{"compound": "RhMnZr₂", "system": "(110)-oriented slab, about 11 Å thick, with Fe for the outermost Mn", "method": "DFT-PBEsol", "density of states within about 0.2 eV of the Fermi level [states/eV per atom]": 0.825}